Computed values

crystal & case & method & remark & bond dissociation energy at 0 K [eV] \\
\hline
gas-phase dissociation BCl2(NHMe) → BCl2 + NHMe & - & r²SCAN-D4//ωB97X-D3(BJ) & not checked against measurements & 5.23 \\
gas-phase dissociation nBuNH2 → CH3CH2CH2CH2NH + H & parent molecule: butylamine & r²SCAN-D4//ωB97X-D3(BJ) & not checked against measurements & 3.97 \\
splitting of a free GaH2F molecule into neutral GaHF and H fragments & - & r²SCAN-D4//ωB97X-D3(BJ) & not checked against measurements & 3.21 \\
gas-phase dissociation AlMe(NMe2) → Al(NMe2) + CH3 & - & ωB97M-V//ωB97X-D3(BJ) & not checked against measurements & 1.53 \\
the gas-phase dissociation SiF3I → SiF2I + F & - & ωB97M-V//ωB97X-D3(BJ) & not checked against measurements & 6.74 \\
unimolecular gas-phase decomposition of C2F5CH2OH to CF3CF2CH2 + OH & parent molecule: 2,2,3,3,3-pentafluoro-1-propanol & ωB97M-V//ωB97X-D3(BJ) & not checked against measurements & 4.00 \\
gas-phase dissociation SiF(OMe) → Si(OMe) + F & - & B2GP-PLYP-D3(BJ)//ωB97X-D3(BJ) & not checked against measurements & 6.46 \\
gas-phase dissociation WOCl4(NCMe) → WCl4(NCMe) + O & NCMe: acetonitrile & r²SCAN-D4//ωB97X-D3(BJ) & not checked against measurements & 6.03 \\